Computed values

Ta2NbVN4 (Pmm2) was studied in PET-OMat-S (machine-learned potential), where its Hill shear modulus equals 219.6 GPa, its E_Hill equals 538.8 GPa, its Poisson's ratio (Voigt–Reuss–Hill average) equals 0.227, its longitudinal sound speed in the polycrystalline material equals 7.469 km s⁻¹, its transverse acoustic velocity vT in polycrystalline form equals 4.438 km s⁻¹ and its Debye temperature derived from elastic moduli equals 669.0 K.
Within r2SCAN, tetragonal LaVO4 (I41/amd, No. 141) is found to have a Hill shear modulus of 35.59 GPa, an E_Hill of 96.93 GPa, a C11 of 201.3 GPa, a C12 of 37.27 GPa, a C13 of 79.12 GPa and a C33 of 293.9 GPa.
RbAgS (P4/nmm, No. 129) was studied in PBEsol, where its Hill shear modulus equals 14.83 GPa, its E_Hill equals 38.32 GPa, its C11 equals 58.62 GPa, its C12 equals 14.70 GPa and its C13 equals 22.02 GPa.
Within PBEsol, BeCu2SnSe2S2 (C2, No. 5) is found to have a Hill shear modulus of 32.74 GPa, an E_Hill of 86.03 GPa, a maximum phonon frequency at Γ (simulation cell) of 506.4 cm-1, an enthalpy of mixing ΔH_mix from the I-4 end members BeCu2SnSe4 and BeCu2SnS4 of 6.964 meV atom⁻¹, a Poisson's ratio (Voigt–Reuss–Hill average) of 0.314 and a longitudinal sound speed in the polycrystalline material of 4.871 km s⁻¹.
PbPtWO6 (P312, No. 149) was studied in PET-OMAD-S (machine-learned potential), where its Hill shear modulus equals 36.54 GPa, its E_Hill equals 97.94 GPa, its C11 equals 184.4 GPa, its C12 equals 101.4 GPa, its C13 equals 75.57 GPa and its C33 equals 104.2 GPa.
Within MACE-MPA-0 (machine-learned potential), cubic perovskite BaSiO3 is found to have a Hill shear modulus of 100.8 GPa, an E_Hill of 254.9 GPa, a C11 of 226.0 GPa, a C12 of 157.0 GPa, a C44 of 199.1 GPa and a Poisson's ratio (Voigt–Reuss–Hill average) of 0.264.
Al2Se2Te (Immm, No. 71) was studied in LDA, where its Hill shear modulus equals 31.16 GPa, its E_Hill equals 78.11 GPa, its Poisson's ratio (Voigt–Reuss–Hill average) equals 0.253, its longitudinal sound speed in the polycrystalline material equals 4.404 km s⁻¹, its transverse acoustic velocity vT in polycrystalline form equals 2.531 km s⁻¹ and its Debye temperature derived from elastic moduli equals 293.5 K.
Ga6NP5 (Pmm2, No. 25) was studied in PET-OMat-S (machine-learned potential), where its Hill shear modulus equals 53.51 GPa, its E_Hill equals 131.7 GPa, its Poisson's ratio (Voigt–Reuss–Hill average) equals 0.231, its Vickers hardness (empirical model) equals 8.079 GPa, its longitudinal sound speed in the polycrystalline material equals 5.999 km s⁻¹ and its transverse acoustic velocity vT in polycrystalline form equals 3.550 km s⁻¹.